{"compound": "3C-carborundum", "system": "platinum on the carbon site (PtC)", "method": "DD-RSH-CAM", "remark": "a charge may not be stable", "zero phonon line (hole capture at charge +1) [eV]": 1.97, "relaxation energy (hole capture at charge +1) [eV]": 0.38, "mean phonon energy (hole capture at charge +1) [meV]": 56, "classical barrier to nonradiative capture (hole capture at charge +1) [eV]": 1.64, "emission peak if radiative (hole capture at charge +1) [eV]": 1.58, "emission width at 300 K (hole capture at charge +1) [eV]": 0.39}
{"compound": "monoclinic hafnium dioxide", "system": "interstitial manganese (Mn_i)", "method": "r2SCAN with HSE06 band edges", "remark": "a lower state may be missing; an unsure finite-size correction", "zero phonon line (electron capture at charge +3) [eV]": 3.51, "relaxation energy (electron capture at charge +3) [eV]": 1.05, "mean phonon energy (electron capture at charge +3) [meV]": 58, "lower bound on the Huang Rhys factor (electron capture at charge +3)": 18.1, "classical barrier to nonradiative capture (electron capture at charge +3) [eV]": 1.44, "emission width at 300 K (electron capture at charge +3) [eV]": 0.65}
{"compound": "Ge4Se3S", "space_group": "P-1, #2", "system": "interstitial fluorine (F_i), an ordered alloy", "method": "r2SCAN+rVV10 with HSE06 band edges", "remark": "a lower state may be missing", "zero phonon line (electron capture at charge 0) [eV]": 0.77, "relaxation energy (electron capture at charge 0) [eV]": 0.51}
{"compound": "gallium monophosphide", "system": "tantalum on the gallium site (TaGa)", "method": "HSE06 hybrid DFT", "zero phonon line (electron capture at charge +1) [eV]": 1.45, "relaxation energy (electron capture at charge +1) [eV]": 0.14, "mean phonon energy (electron capture at charge +1) [meV]": 32, "lower bound on the Huang Rhys factor (electron capture at charge +1)": 4.3, "classical barrier to nonradiative capture (electron capture at charge +1) [eV]": 3.18, "emission peak if radiative (electron capture at charge +1) [eV]": 1.32}